First-principles data

Compound  Case  Functional  Remark  DOS(EF) of cation plane 1 [per eV per cation]  DOS(EF) of cation plane 2 [per eV per cation]  DOS(EF) of cation plane 3 [per eV per cation]  DOS(EF) of cation plane 4 [per eV per cation]  DOS(EF) of cation plane 5 [per eV per cation]  DOS(EF) of cation plane 6 [per eV per cation]
a shorted capacitor of tetragonal (P4mm) PbZr0.5Ti0.5O3 (001) between Rh(001) electrodes  16 cation planes thick, ending in (Zr,Ti)O2 below and PbO above, ordered alloy, fcc Rh strained to fit the film, single domain, polarized toward the top interface, planes counted from the interface that the polarization points away from  r2SCAN+rVV10  not checked against measurements; the electrode is strained by up to 6.0%  0.068  0.0064  0.0018  0.00014  6.3e-05  5.3e-06
a shorted capacitor of wurtzite Al0.86Sc0.14N (0001) between N-ended VN(111) electrodes  8 cation planes thick, ordered alloy with zigzag chains of the rarer cation, rock-salt VN strained to fit the film, abrupt single-domain model, planes counted from the interface that the polarization points away from  r2SCAN+rVV10  not checked against measurements; an electrode reconstructed  0.00075  0.00011  1.5e-05  8.1e-06  4.7e-05  0.00017